trigonal Si$_{2}$GeC (space group P3m1) / r2SCAN meta-GGA / near-Fermi-level density of states (DOS, window half-width ≈ 0.4 eV): 0.188 states/eV per atom